Simulation summary

formula	system	functional	remark	Fermi level above the amorphous In₂O₃ VBM at which charge states +3 and +2 have equal formation energy [eV]
near-interface Si_In in an a-HfO₂/a-In₂O₃ stack	3.1 Å into the a-In₂O₃ from interface 1	HISS	one site in one model; a metastable level in HSE06; the glass itself may hold the carrier; includes a wider rearrangement of the stack; the same calculation in HSE06 missed its lab check	2.50